{"formula": "V5Cr3 (110)", "sg": "P4/mmm", "case": "film 8.2 angstroms in thickness", "xc": "r²SCAN+rVV10", "remark": "doubtful: it includes the strain energy of another functional's geometry", "surface energy [J/m²]": 3.2}
{"formula": "SrAgSi", "sg": "P6_3/mmc", "case": "potassium atom occupying a strontium lattice site (K_Sr), 1/8 substitution", "xc": "HSE06", "substitutional energy [eV]": 2.1}
{"formula": "CaAuInGa", "sg": "C2/m", "case": "(100) surface, 5.2 Å film", "xc": "HISS", "remark": "doubtful: it includes the strain energy of another functional's geometry", "surface energy [J/m²]": 0.8}
{"formula": "Sc2HfIn3 (110)", "sg": "P4/mmm", "case": "film 6.7 angstroms in thickness", "xc": "HSE12s", "D(E) averaged from about 0.2 eV below to about 0.2 eV above E_F [states/eV per atom]": 0.707}
{"formula": "Ru2CoNi", "sg": "R-3m", "xc": "MACE-MPA-0 (machine-learned potential)", "remark": "without LO-TO splitting", "highest phonon wavenumber at q = 0 (without LO–TO splitting) [1/cm]": 199}
{"formula": "ordered In0.5Ga0.5P", "sg": "R-3m", "case": "neutral indium on the phosphorus site (In_P) (next to 1 P), relative to the pure elements, supercell of 32 atoms", "xc": "r²SCAN+D3(BJ)", "remark": "doubtful", "ΔE_f [eV]": 1.6}
{"formula": "ZrNbFe4", "sg": "F-43m", "xc": "r²SCAN", "D(E) averaged from about 0.4 eV below to about 0.4 eV above E_F [states/eV per atom]": 0.886, "spin polarisation in the vicinity of the Fermi level [%]": 9.16, "maximum atom-resolved spin moment [Bohr magnetons]": 2.234}
{"formula": "MoNi3 (10-10)", "sg": "P6_3/mmc", "case": "film 8.7 angstroms in thickness", "xc": "HSE06", "D(E) averaged from about 0.2 eV below to about 0.2 eV above E_F [states/eV per atom]": 0.439}
{"formula": "Au7Ag2", "sg": "P-31m", "xc": "r²SCAN", "remark": "doubtful", "D(E) averaged from about 0.4 eV below to about 0.4 eV above E_F [states/eV per atom]": 0.317}
{"formula": "PdPb2", "sg": "I4/mcm", "xc": "OFR2", "D(E) averaged from about 0.4 eV below to about 0.4 eV above E_F [states/eV per atom]": 0.460}
{"formula": "Ti2Ir3Rh3", "sg": "P-6m2", "case": "neutral Rh vacancy, 24-atom cell", "xc": "r²SCAN", "average displacement of first-nearest-neighbor atoms away from the defect site [angstrom]": -0.019, "maximum host-atom displacement [angstrom]": 0.050}
{"formula": "PbSnSTe", "sg": "P21/m", "case": "(110) surface, 11.0 Å film", "xc": "HSE06", "average nearest-neighbor distance [angstrom]": 2.781, "geometric slab thickness excluding atomic radii [angstrom]": 10.42, "minimum nearest-neighbour distance [angstrom]": 2.559}
{"formula": "TiCo6Al5", "sg": "Cmmm", "case": "(010) surface, 6.0 Å film", "xc": "SOGGA", "remark": "doubtful: it includes the strain energy of another functional's geometry", "surface energy [J/m²]": 2.5}
{"formula": "FeCo6Al5", "sg": "C2/m", "case": "Ga substituting for Al (site 3 of 3), 1 in 15", "xc": "HSE06", "D(E) averaged from about 0.4 eV below to about 0.4 eV above E_F [states/eV per atom]": 0.356, "spin polarisation in the vicinity of the Fermi level [%]": -12.29, "net spin magnetic moment per cell [Bohr magnetons]": 23.43, "maximum atom-resolved spin moment [Bohr magnetons]": 3.272}
{"formula": "RuRh2Pt6", "sg": "C2/m", "case": "neutral Ru vacancy, 36-atom cell, from the pure elements", "xc": "SCAN+rVV10", "remark": "doubtful: it includes the strain energy of another functional's geometry", "ΔE_f [eV]": 0.8}
{"formula": "PtPdTe3Se", "sg": "P3m1", "case": "freestanding sheet, 1-layer", "xc": "r²SCAN+D3(BJ)", "cleavage energy E_cl [J/m²]": 0.8}
{"formula": "Cd5Sn3S8", "sg": "Pmm2", "xc": "GGA-PBEsol", "volume [Å³ per atom]": 21}
{"formula": "Ag3PSe4", "sg": "I-42m", "xc": "r²SCAN", "remark": "doubtful", "hole conductivity effective mass (directional harmonic mean) [m_0]": 0.705}
{"formula": "Sr2Zn4AlGe3", "sg": "P-4m2", "case": "neutral Ge vacancy (4-fold site), 30-atom cell, from the pure elements", "xc": "LDA", "remark": "doubtful: it includes the strain energy of another functional's geometry", "ΔE_f [eV]": 1.5}
{"formula": "Sn3As2S6", "sg": "P-3", "xc": "GGA-PBEsol", "volume [Å³ per atom]": 25}
{"formula": "Au2Ag2SnBi", "sg": "I4mm", "case": "(100) surface, 8.3 Å film", "xc": "r²SCAN", "surface energy [J/m²]": 0.7}
{"formula": "MgZnIn2Si2N6", "sg": "P1", "xc": "GGA-PBEsol", "K_0 [GPa]": 170}
{"formula": "ordered Na0.75Li0.25I", "sg": "Cmmm", "case": "cadmium atom occupying a sodium lattice site (Cd_Na) (site 2 of 2), 1/12 substitution", "xc": "r²SCAN", "computed width of the largest electronic gap close to E_F [eV]": 2.365, "computed energy gap between occupied and unoccupied states [eV]": 0.366}
{"formula": "Ga3SiCN3", "sg": "Pm", "case": "neutral carbon vacancy defect (Vac_C), relative to the pure elements, supercell of 32 atoms", "xc": "LAK", "remark": "doubtful: it includes the strain energy of another functional's geometry", "ΔE_f [eV]": 4.8}